With r2SCAN+rVV10, we obtain for BaTeSe2 [Pm] a ΔE_f of -1.23 eV per atom. With PBEsol, we obtain for Ir2Si [Pnma] a ΔE_f of -0.51 eV per atom.